Simulation summary

orthorhombic lutetium molybdate, Lu-site Zr (Zr_Lu) / r²SCAN with HSE06 band edges (remark: further charges may be stable) / ZPL energy for hole capture by the 0 charge state 4.67 eV / dFC (hole capture, initial charge state 0) 0.41 eV / ⟨ħω⟩ (h⁺ capture, initial q = 0) 92 meV / HR factor S, lower limit (h⁺ capture, charge state 0) 4.4 / crossing-point barrier for nonradiative multiphonon hole capture by the center in charge state 0 11.16 eV / emission peak energy for radiative hole capture in charge state 0 4.26 eV
Si (Fd-3m), V migration by the interstitial mechanism, diamond-cubic, charge 0, unpaired electrons: 1 / HSE (remark: If the spin changes on the way, to 5 unpaired electrons, the barrier in r2SCAN could be as low as 1.18 eV; In HSE06 the form with 5 unpaired electrons is 0.09 eV lower, and its own barrier is 1.00 eV; If the spin changes on the way, to 3 unpaired electrons, the barrier in r2SCAN could be as low as 1.38 eV; If the spin changes on the way, to 3 unpaired electrons, the barrier in HSE06 could be as low as 1.12 eV) / migration energy (Em) for three-dimensional transport 1.52 eV
half-Heusler LiCdAs (110), terminated by LiCdAs over LiCdAs, from the bulk band edges / r²SCAN / conduction band minimum below the vacuum level 3.88 eV
YSc2N3 (#164), electron self-trapping / r²SCAN (remark: no self-trapped carrier was found) / trapping energy E_trap 0.00 eV
ordered Sc0.125Al0.875N (#8), N-on-Al antisite defect (N_Al), site 2a at 0.51 0 0.01 / r²SCAN with HSE06 band edges / emission linewidth at 300 K for hole capture by the -1 charge state 0.65 eV
CuAuIn2S4 (Fmm2), Sn on In's site, in the growth that favours it most / r²SCAN with HSE06 band edges / formation energy in the +1 charge state with the Fermi level at the valence band maximum -0.47 eV / formation energy in the 0 charge state with the Fermi level at the valence band maximum 0.89 eV / formation energy in the -1 charge state with the Fermi level at the valence band maximum 2.44 eV
SmSI (R-3m), (0001) surface, ending in I over Sm / r²SCAN+rVV10 / surface energy per unit area 0.10 J/m^2
AgZn2GaO4 (#121), O-site N (N_O) / DD-RSH-CAM / (+1/0) charge transition level above the VBM 0.13 eV / (+1/0) charge transition level below the CBM 2.59 eV / (0/−1) charge transition level above the VBM 2.47 eV / (0/−1) charge transition level below the CBM 0.25 eV
Tb3CuSiSe7 (#173), Tb-site Mg (Mg_Tb), in the growth that favours it most / r²SCAN with HSE06 band edges (remark: further charges may be stable) / formation energy in the 0 charge state with the Fermi level at the valence band maximum 1.24 eV / formation energy in the -1 charge state with the Fermi level at the valence band maximum 1.67 eV
wurtzite AlN (P63mc), Sc on Al's site next to Zr on Al's site / HSE / binding energy (> 0 is attractive) for Fermi energy at the valence band edge 0.01 eV / binding energy (> 0 is attractive) for Fermi energy at mid-gap 0.01 eV / binding energy (> 0 is attractive) for Fermi energy at the conduction band edge 0.69 eV / binding energy (> 0 is attractive) for neutral defects 0.26 eV
GeS0.75Se1.25 (#122), chemically disordered alloy / r²SCAN+rVV10 / cell volume per atom 25.7 Å³/atom
BeZnSi2As4 (#82), Zn vacancy (V_Zn), in the growth that favours it most / r²SCAN with HSE06 band edges (remark: further charges may be stable) / formation energy in the +2 charge state with the Fermi level at the valence band maximum 2.56 eV / formation energy in the +1 charge state with the Fermi level at the valence band maximum 2.85 eV / formation energy in the -1 charge state with the Fermi level at the valence band maximum 2.92 eV / formation energy in the -2 charge state with the Fermi level at the valence band maximum 3.12 eV
Hg2Cd2ZnSe5 (100) (#119), terminated by Hg2Cd2ZnSe5 over Hg2Cd2ZnSe5, from the bulk band edges / HSE / ionization potential 5.94 eV
Co(BF4)F (100) (#15), terminated by F over F and CoBF / r²SCAN+U / F surface-atom displacement along the outward normal, referenced to the slab center 0.01 Å
CaPdIn (#62), isolated Cu solute atom / r²SCAN (remark: it replaces Pd; with a chemical potential of -1.14 eV for the replaced atom) / solution energy relative to the elemental solute 0.08 eV
MgHgSn2As4 (001) (#82), terminated by half a plane of As over HgSn, from the bulk band edges / r²SCAN+rVV10 / conduction band minimum below the vacuum level 4.89 eV
ordered Cd0.25Zn0.75Se (010) (#38), terminated by CdZnSe2 over Se, from the bulk band edges / r²SCAN+rVV10 / ionization potential 5.82 eV
Ca2PtO4 (010) (#55), terminated by O over Pt and, on the other side, terminated by Ca over O / r²SCAN / surface energy γ̄ (mean of top and bottom surfaces) 1.49 J/m^2 / ESS − EV (filled surface states) 0.23 eV / depth of empty surface states below the conduction band minimum 0.33 eV / directionally averaged mean tensile surface stress f -0.5 N/m
Sr2TbAlSe5 (Cmc21), Tb on Sr's site, site 4a at 0 0.12 0.36 / r²SCAN+rVV10 with HSE06 band edges (remark: further charges may be stable; 4f levels left out) / (+1/0) charge transition level above the VBM 2.42 eV / (+1/0) charge transition level below the CBM 0.04 eV
PbTaS2 (#194) / r²SCAN / N(EF) including spin-orbit coupling 0.34 per eV per atom
ordered In0.5Al0.5P (#115), In-site Cr (Cr_In), in the growth that favours it most / r²SCAN with HSE06 band edges / formation energy in the +1 charge state with the Fermi level at the valence band maximum 0.98 eV / formation energy in the 0 charge state with the Fermi level at the valence band maximum 1.49 eV / formation energy in the -1 charge state with the Fermi level at the valence band maximum 2.76 eV / formation energy in the -2 charge state with the Fermi level at the valence band maximum 4.87 eV
Zn3Te2Se (#9), Zn-site Nd (Nd_Zn), site 4a at 0 0.08 0 / HSE (remark: 4f levels left out) / (+1/0) charge transition level above the VBM 2.21 eV / (+1/0) charge transition level below the CBM 0.02 eV
stannite Cu2HgSiTe4 (110) (#121), terminated by Te over 2 Cu, from the bulk band edges / HSE / ionization potential 5.64 eV
B-tantalum pentoxide, Ta-site P (P_Ta) / r²SCAN with HSE06 band edges / (+2/0) charge transition level above the VBM 1.29 eV / (+2/0) charge transition level below the CBM 3.40 eV / (0/−2) charge transition level above the VBM 3.81 eV / (0/−2) charge transition level below the CBM 0.88 eV